First-principles data

Al(C2H5)3 adsorbed on Al/Ni-terminated NiAl(110) precovered with 6.4 CO per nm², 0.94 nm² cell by r²SCAN+rVV10//rev-vdW-DF2 (remark: the same calculation in rev-vdW-DF2 missed its lab check on clean surfaces; it binds differently on the clean surface) => change in adsorbate binding energy from the clean surface (positive = weakened, negative = strengthened) 0.50 eV